Calculated properties

[MACE-MPA-0 (machine-learned potential)] CoNi₂InSb in P6̄m2, no. 187, uniaxially strained by +0.75% along [11̄00]: energy relative to the unstrained structure = 0.330 meV/atom, uniaxial stress (tension positive) = 0.888 GPa